{"formula": "CaGeTe2", "sg": "P4/mmm, tetragonal", "xc": "r²SCAN+rVV10 shifted to the HSE06 gap", "calculated onset above band gap [eV]": 0.04, "onset of direct absorption at 10 per μm [eV]": 1.43, "direct absorption at 589 nm [per μm]": 110, "efficiency of an ideal solar cell 0.5 μm thick by direct absorption [%]": 30.7}